First-principles data

Task: estimate the r²SCAN result for Zr9Al4O3 in P63/mmc.
Answer: optical reflectivity R at 450 nm 51 %, optical reflectivity R at 550 nm 52 %, optical reflectivity R at 633 nm 52 % and optical reflectivity R at 650 nm 51 %

Task: estimate the r²SCAN result for La3Pt4P2 in C2/m.
Answer: second-order elastic constant C44 39.0 GPa, second-order elastic constant C55 54.2 GPa, second-order elastic constant C66 39.2 GPa, second-order elastic constant C15 -9.8 GPa, second-order elastic constant C25 -27.0 GPa and second-order elastic constant C35 -13.9 GPa